Calculations on an O atom (bonded to 1 In and 3 Ga; 2.68 Å from the defect) at an O vacancy (charge 0; the missing O was bonded to 2 Ga; nearest metals Ga at 1.7 Å, Ga at 1.7 Å, Zn at 2.7 Å, Ga at 2.9 Å and Zn at 3.1 Å) in amorphous In-Ga-Zn-O (In:Ga:Zn = 1:4:1) with LAK on r²SCAN geometries (remark: such values missed their lab check; a learned potential made the glass) yield a quadrupole coupling C_Q of ¹⁷O of 3.51 MHz.
With r²SCAN+rVV10, we obtain for the removal of one surface atom as SiI3(g) on 4H-SiC(0001̄) with each top C singly capped by H, 12.2 H per nm² of which are replaced by I (0.98 nm² supercell) (remark: not checked against measurements; a rebuilt layer, which a real surface needn't reach; an upper bound; on the hexagonally stacked one of this polytype's two terraces) a removal energy (at the easiest site found, with any ligands taken from the surface) of 4.38 eV.
Calculations on a C atom (bonded to 3 H and Si; C-Si 1.87 Å) of intact adsorbed SiMe3(NMe2) on bare Si(111), with adatoms and rest atoms (2×2) (areal coverage of 0.65 per square nanometer) with PBEsol ΔSCF on r²SCAN+rVV10 geometries (remark: not checked against measurements; the real surface's full reconstruction is left out) yield a core-level C 1s binding-energy shift (relative to C bonded to 3 H and Si in gaseous SiMe3(NMe2), 1.88 Å from its heavy neighbour) of 0.87 eV.
Calculations on a Ga atom (bonded to 5 O; to 4 O without the defect; 3.60 Å from the defect) at an O vacancy holding one H (charge -1; as H on metal; the missing O was bonded to 3 In and 1 Ga; nearest metals Ga at 1.5 Å, In at 2.4 Å, In at 2.4 Å, In at 2.5 Å and Ga at 3.6 Å) in non-crystalline In-Ga oxide of metal composition In:Ga = 1:1 with LAK on r²SCAN geometries (remark: such values missed their lab check; a learned potential made the glass; it may ionize in a larger cell; metals trap two of the electrons, and in HSE06 such forms are almost never as stable as charge +1) yield a quadrupole coupling C_Q of ⁷¹Ga of 11.5 MHz.